{"formula": "MgSnO3", "sg": "Cm", "xc": "PBE+D3(BJ)", "theoretical band gap [eV]": 1.8, "lab value": "MgSnO3 (phase not stated): optical gap = 3.38 eV (film, direct allowed, spray-deposited from 1:1 Mg:Sn solution, annealed at 500 C, Tauc plot)"}
{"formula": "ordered Ge0.5Si0.5O2", "sg": "C222_1", "case": "(110)-oriented surface, 14.9 Å slab", "xc": "DFT-r2SCAN", "theoretical band gap [eV]": 4.9}